Calculated properties

At the transition-state theory on HSE06-D3(BJ)//r2SCAN+rVV10 with a CCSD(T) cluster correction level, the etch step (*NH)SiF(CH3)2 + HF(g) + NH3(g) → *NH2 + NH3(g) + SiF2(CH3)2(g) (HF breaking the last Si-N back bond, with NH3 as the proton's relay) on α-cristobalite SiO2(101) with 4.9 single silanols per nm² (1.63 nm² cell) (remark: r2SCAN+rVV10 missed its lab check on barriers; a higher saddle may lie on the way; a proton is already shared or passed in the adsorbed state; the products lie above the transition state; this method's largest rise lies between other states) shows a log10 of the rate constant of crossing the barrier in s⁻¹ (from the adsorbed state, 25 °C) of 3.8, a log10 of the rate constant of crossing the barrier in s⁻¹ (from the adsorbed state, 250 °C) of 8.1 and a log10 of the rate constant of crossing the barrier in s⁻¹ (from the adsorbed state, 600 °C) of 10.4.

According to transition-state theory on HSE06-D3(BJ)//r2SCAN+rVV10 with a ωB97M-V cluster correction, the reaction Si-N-H* + Si2Cl6 → Si-N-Si(SiCl3)Cl2* + HCl (next cycle's ligand exchange; following N-H* + SiCl4 → N-SiCl3* + HCl and then N-SiCl3* + NH3 → N-SiCl2(NH2)* + HCl and then N-SiCl2(NH2)* + NH3 → N-SiCl(NH2)2* + HCl and then N-SiCl(NH2)2* + NH3 → N-Si(NH2)3* + HCl; the grafted Si is bonded to one NH of the surface; SiCl3 = trichlorosilyl) on β-Si₃N₄(0001) with respective NH₂ and NH surface densities of 6.0 and 6.0 nm⁻² (1.50 nm² cell) (remark: r2SCAN+rVV10 missed its lab check on barriers; the products lie above the transition state) has a log10 of the rate constant of crossing the barrier in s⁻¹ (from the adsorbed state, 100 °C) of 9.3, a log10 of the rate constant of crossing the barrier in s⁻¹ (from the adsorbed state, 200 °C) of 10.3, a log10 of the rate constant of crossing the barrier in s⁻¹ (from the adsorbed state, 300 °C) of 10.9 and a log10 of the rate constant of crossing the barrier in s⁻¹ (from the adsorbed state, 400 °C) of 11.3.